Simulation summary

Calculations on an O atom (bonded to 2 Ga and 1 Zn at 1.82 to 1.91 Å) in amorphous InGaZnO4 (a-InGaZnO4) (defect-free, melt-quenched sample 8) with r²SCAN (remark: such values missed their lab check; a learned potential made the glass) yield an electric quadrupole coupling constant C_Q of the O-17 nucleus of 5.13 MHz and an electric-field-gradient (EFG) asymmetry η of 0.10.